Computed values

BiNi₄O₈ [R3̄] was studied in r2SCAN+U, where its plasma energy equals 0.65 eV, its rms Fermi velocity ⟨v_F²⟩^(1/2) equals 1.72 ×10⁵ m/s, its ρ0 × λ equals 283 ×10⁻¹⁶ Ω m², its smallest principal plasma frequency equals 0.64 eV, its ħω_p (max) equals 0.65 eV and its ρλ along the most favorable axis equals 276 ×10⁻¹⁶ Ω m².

Sc₂MgIn₅ [Pbam] was studied in r²SCAN, where its Vzz(Sc) equals 0.10 ×10²¹ V/m², its ηQ(Sc) equals 0.29, its abs(CQ) for Sc equals 0.539 MHz, its highest Sc NQR frequency equals 0.115 MHz, its Vzz(Mg) equals 0.75 ×10²¹ V/m² and its ηQ(Mg) equals 0.29.

Within r2SCAN+rVV10, Cd4TeSeS2 [I-42m] is found to have an avg. Bader charge (Cd) of 0.82 e, an avg. Bader charge (Te) of -0.61 e, an avg. Bader charge (Se) of -0.82 e and an avg. Bader charge (S) of -0.93 e.

LaPdPtGa [P-3m1] was studied in r²SCAN, where its shortest Pd–Ga distance equals 2.62 angstrom, its shortest Pt–Ga distance equals 2.65 angstrom and its shortest La–Pt distance equals 3.06 angstrom.

La₃NiAl₂O₉ [P3̄m1] was studied in r2SCAN+U, where its magnetic moment on the nickel atom equals 1.19 Bohr magnetons.

AuSn₂Se [R3̄m] was studied in r2SCAN+rVV10, where its reflection dip wavelength λ_dip equals 610 nm and its reflectivity at the bottom of the spectral dip equals 70 %.

PuGeF₆ [Fm3̄m] was studied in r2SCAN shifted to the HSE06 gap, where its static index of refraction (electronic only) equals 1.66, its ion-clamped dielectric constant equals 2.76, its refractive index at 589 nm equals 1.76, its Abbe number (νd) equals 6.4, its lowest photon energy with direct absorption coefficient α_dir ≥ 1 μm⁻¹ equals 2.80 eV and its computed absorption onset energy minus bandgap equals 0.12 eV.

Within r2SCAN+rVV10, Ca₃NBr₃ [P2₁/m] is found to have an avg. Bader charge (Ca) of 1.47 e, an avg. Bader charge (N) of -2.05 e and an avg. Bader charge (Br) of -0.79 e.

YAt₂Br [C2/m] was studied in r2SCAN+rVV10, where its atomic volume equals 43 Å3/atom.

Within r²SCAN, V₃Fe₂Ga₂ [R3̄m] (remark: metallic, and in good metals electrons carry most of the heat) is found to have a Pugh's ratio B/G of 1.79, a longitudinal acoustic velocity of 5.47 km/s, a vt of 3.09 km/s, a mean sound speed of 3.44 km/s, a Debye temperature θD of 437 K and a minimum lattice contribution to the thermal conductivity of 1.2 W/(m·K).

Within r2SCAN+rVV10, AgCm₂Cl₈ [C2/m] is found to have an electron DOS effective mass of 4.4 m0, a conduction band effective density of states Nc at 300 K of 2.3e+20 cm⁻³, an E(next same-spin CB) − E(lowest CB) of 4.45 eV, an energy distance to the bottom of the conduction band of opposite spin of 2.79 eV, an effective mass of a hole (m*h) of 5.9 m0 and a mh* (DOS) of 5.0 m0.

Within r2SCAN+rVV10, SrN₂Br₂ [C2/m] is found to have an electron band mass of 1.60 m0.

Within r²SCAN, triple perovskite NaBa₃Os₂O₉ is found to have a 450 nm reflectance of 16 %, a 550 nm reflectance of 29 %, a 633 nm reflectance of 21 % and a 650 nm reflectance of 19 %.

Within r2SCAN+rVV10, TlHgPF₆ [Cm] is found to have a computed smallest direct gap of 3.62 eV and a computed band gap in the presence of spin-orbit coupling of 2.24 eV.

Pd₅Au₂Sn [I4/mmm] was studied in r²SCAN, where its bulk modulus equals 168 GPa.

Within r²SCAN, Ta₂NbRu₃ [Pmma] is found to have an avg. Bader charge (Ta) of 1.13 e, an avg. Bader charge (Nb) of 1.24 e and an avg. Bader charge (Ru) of -1.17 e.

Within HSE06, CaNiH₃BP₂O₁₀ [C2/c] is found to have a computed smallest direct gap of 6.35 eV.

Within r²SCAN, Fe₃Rh₂ [R3̄m] is found to have an atomic volume of 13 Å3/atom.

Within r2SCAN+rVV10, CaSe₂ [C2/c] is found to have a Pugh's ratio B/G of 2.07, a longitudinal acoustic velocity of 4.19 km/s, a vt of 2.27 km/s, a mean sound speed of 2.53 km/s, a Debye temperature θD of 256 K and a minimum lattice contribution to the thermal conductivity of 0.56 W/(m·K).

C₂₄H₁₆CuF₆O₄ [P1̄] was studied in r2SCAN+rVV10, where its magnetic moment on the copper atom equals 0.66 Bohr magnetons.

Within r²SCAN, Ca₆Mg₂N [Fm3̄m] is found to have a modulus of rigidity (G) of 14.9 GPa, a Young modulus of 38.0 GPa, a Poisson ratio (ν) of 0.28, a crystallographic density Dx of 1.83 g cm⁻³, a bulk modulus under hydrostatic loading of 28.3 GPa and a universal anisotropy index A^U of 2.8.

Mg2Zn3Ga2 [C2/m] was studied in r²SCAN, where its C11 equals 119 GPa, its C12 equals 31.2 GPa, its C13 equals 47.2 GPa, its C22 equals 127 GPa, its C23 equals 38.5 GPa and its C33 equals 99.5 GPa.

Within r²SCAN, Sc2Mn3Si5 [Ibam] is found to have a ρ × λ (worst axis) of 110 ×10⁻¹⁶ Ω m² and a spin polarisation of the current of -19 %.

BaScSb [I4/mmm] was studied in r2SCAN+rVV10, where its avg. Bader charge (Ba) equals 1.10 e, its avg. Bader charge (Sc) equals 0.92 e and its avg. Bader charge (Sb) equals -2.01 e.